Simulation summary

PBEsol run on Rb2N2O3Se2S in Pm, no. 6 (remark: doubtful) finished: mean electron effective mass = 1.22 m_e